Calculated properties

C10H8Br2Cl2N2Pt [P-1, No. 2], pressurized to 4 GPa by PET-MAD-S 1.6+D3(BJ) (machine-learned potential) (remark: without LO-TO splitting) => highest Γ-point phonon frequency 3247 cm-1
AlGaNSb [Pmc2_1, No. 26] by PET-OMat-S (machine-learned potential) (remark: without LO-TO splitting) => highest Γ-point phonon frequency 695 cm-1
NbMo5W3 [Imm2] by PET-OMat-S (machine-learned potential) (remark: without LO-TO splitting) => highest Γ-point phonon frequency 267 cm-1
CuAlCo5 [I4mm, No. 107] by SevenNet-0 (machine-learned potential) (remark: without LO-TO splitting) => highest Γ-point phonon frequency 365 cm-1
Mn4Pd3Co2 [C2/m, No. 12] by PET-OMat-S (machine-learned potential) (remark: without LO-TO splitting) => highest Γ-point phonon frequency 243 cm-1
Pd7Ta6 [R-3m, No. 166] by EAM (force field) (remark: without LO-TO splitting) => highest Γ-point phonon frequency 288 cm-1
MgCr3VTe8 [R3m] by PET-OMat-S (machine-learned potential) (remark: without LO-TO splitting) => highest Γ-point phonon frequency 274 cm-1
W3HfN4 [C2/m, No. 12] by PET-MAD-S 1.6 (machine-learned potential) (remark: without LO-TO splitting) => highest Γ-point phonon frequency 621 cm-1
Bi3In3Pd [I4mm, No. 107] by PET-OMAD-S (machine-learned potential) (remark: without LO-TO splitting) => highest Γ-point phonon frequency 121 cm-1
CdSn3S2Se2 [R-3m, No. 166] by MACE-MPA-0 (machine-learned potential) (remark: without LO-TO splitting) => highest Γ-point phonon frequency 215 cm-1
α-magnesium, (0001) in-plane biaxial strain of +3%, no out-of-plane cell relaxation by PET-OMat-S (machine-learned potential) (remark: without LO-TO splitting) => highest Γ-point phonon frequency 233 cm-1; vs experiment: unstrained Mg (hcp, P63/mmc): highest zone-centre phonon 7.23 THz (290 K, Γ3+ mode, from force-constant fit to measured phonon data)
Ti2SiPTe2 [P-4m2, No. 115] by DFT-LDA (remark: without LO-TO splitting) => highest Γ-point phonon frequency 394 cm-1